Calculated properties

Q: What does HSE06 give for C12H19BO4 (P-1)?
A: The theoretical band gap Eg is 4.48 eV.

Task: estimate the HSE06 result for Ca2BiSb (R3m).
Answer: theoretical band gap Eg 0.00 eV

Task: estimate the HSE06 result for Pb3CuO4 (Cmcm).
Answer: theoretical band gap Eg 2.60 eV

Q: What does r²SCAN give for La2Pd4Au2Ge (I4/mmm)?
A: The theoretical band gap Eg is 0.00 eV.